Calculated properties

We ran SevenNet-l3i5 (machine-learned potential) on the neutral Mo vacancy (next to 2 Co, 10 Mo and 2 Ti) in Co1 Mo6 Ti1 [C2/m, monoclinic] (24-atom host supercell, chemical potentials taken from the elemental phases) and found that its E_form is 2.35 eV.